Calculated properties

With DFT (PBEsol), we obtain for Si6CSn3Ge2 (Cm) (remark: doubtful: it includes the strain energy of another functional's geometry) a mixing energy relative to Si₆CSn₅ and Si₆CGe₅ in the Cm structure of 55.38 meV per atom.